formula, case, functional, remark, shortest bond from adsorbate F to surface Ta [angstrom]
"distorted cubic TaN(100), bare, with adsorbed MoF6", molecularly adsorbed at 0.65 per nm², rev-vdW-DF2, "the thin slab distorts; the surface is metastable, as it has a lower form; at best metastable, as a reacted form is lower in r2SCAN+rVV10", 2.07